First-principles data

Q: What does vdW-DF3-opt1 give for TaTiPtAl₃ in P3̄m1 (P3̄m1 ordering, 62% unlike pairs)?
A: The calculated VBM–CBM gap is 0.00 eV.

Task: estimate the MACE-MPA-0 (machine-learned potential) result for CsHgAs₃O₆ in R3.
Answer: volume 21.5 Å³ per atom